DFT results

## interstitially incorporated Zn in amorphous MgAl2O4, charge +2, Fermi level at mid-gap, mean over cells' lowest sites
DFT (r2SCAN) results
remark: not checked against measurements; a learned potential made the glass
solution energy (against bulk Zn): 0.59 eV
solution energy (against a free Zn atom): -0.89 eV

## aqueous cleavage of the Si-O bond of SiH-O at a corner of the cage Si4O6, whose other corners bear H (a cluster model of hydrogen silsesquioxane) by HF, 3 further explicit waters, etchant at 1 mol/L, associative path
PBE0-D3(BJ)/SMD//B3LYP-D4 results
remark: this method missed its lab check; the change with temperature is unreliable
log10 of the Eyring rate per bond in s⁻¹ (80 °C, 1 mol/L of etchant): 5.6

## 5-layer stack of MoS2 in AbA CaC AbA CaC AcA stacking, sites lettered from the bottom, anions in capitals
r2SCAN+rVV10 results
spacing between the facing atomic planes of layers 1 and 2 (from the bottom): 3.101 Å
spacing between the facing atomic planes of layers 2 and 3 (from the bottom): 3.092 Å
spacing between the facing atomic planes of layers 3 and 4 (from the bottom): 3.092 Å
spacing between the facing atomic planes of layers 4 and 5 (from the bottom): 3.119 Å

## a-Al2O3 with 7.2 F atoms/nm², etch step *AlF + HF(g) → *AlF-F + H (on 1 O) (HF splitting its H-F bond), at a site with one Al that starts bonded to F at 1.78, O at 1.80, O at 1.88, O at 1.88 and O at 1.88 Å, 1.11 nm² cell
HSE06-D3(BJ)//r2SCAN+rVV10 results
remark: a surface atom is also pulled from its site; one patch of a glass that a learned potential made; one site of one small amorphous model; the surface is metastable, as it has a lower form
calculated gap of the thin slab with its surface states (with the products adsorbed): 5.68 eV

## an O vacancy near the interface of amorphous Al2O3 on amorphous SiO2, 3.7 Å into the amorphous Al2O3 from interface 1, at a site bonded to 3 Al
HISS results
remark: one site in one model; includes a wider rearrangement of the stack; not converged with the cell's size; a lower structure may be missing; the same calculation in HSE06 missed its lab check
transition level above valence band of amorphous Al2O3 (+2/0): 4.18 eV

## amorphous SiO2 surface carrying 4.1 × 10¹⁴ OH/cm², band of the rock of CH3 bonded to Si (the 2nd highest in wavenumber of 3 such; one mode per cell) at the reacting site before the step O-H* + O-SiMe2(NMe2)* → (O)2SiMe2* + HNMe2 (earlier: SiMe2(NMe2)2 binds at O-H and loses NMe2 as HNMe2), 1.5 nm² cell
rev-vdW-DF2 results
remark: not checked against measurements; one small patch, and a learned potential made the glass
infrared intensity (per cell, field normal to the surface): 0.0 km/mol

## amorphous HfO2 with 6.7 OH per nm², GeH4 adsorbed, 1.19 nm² cell
HSE06-D3(BJ)//r2SCAN+rVV10 results
remark: not checked against measurements; one patch of a glass that a learned potential made
molecular adsorption energy (negative if bound): -0.52 eV

## polar orthorhombic (Pca21) Hf0.5Zr0.5O2 with Si on 6.25% of the cation sites, (001) film at -3% biaxial strain, one quasi-random Hf15Zr15Si2O64 cell
r2SCAN+rVV10 results
mean Born effective charge of Si: 4.06 e
mean Born effective charge of Hf: 5.22 e
mean Born effective charge of Zr: 5.33 e
mean Born effective charge of O: -2.60 e